Calculated properties

HCHO adsorbed on Rh(111) precovered with hexafluoroacetylacetonate at 1.3 per nm² (1.57 nm² cell, hfac: hexafluoroacetylacetonate) was studied in rev-vdW-DF2, where its d_min(C–Rh), adsorbate C to surface Rh equals 2.08 Å, its d_min(O–Rh), adsorbate O to surface Rh equals 2.14 Å, its C–H bond distance in the adsorbate equals 1.10 Å and its C–O bond distance in the adsorbate equals 1.38 Å.